First-principles data

formula, space group, theory, result
FeZn3, P63/mmc, r2SCAN, DOS at the Fermi level 0.31 per eV per atom
Cs3CmSb2O6, P-3m1, r2SCAN shifted to the HSE06 gap, n(0) 1.91; optical permittivity ε_opt 3.64; real refractive index (589 nm) 1.97; Δn(λ → ∞) 0.070; birefringence at 589 nm 0.084; Abbe's number 21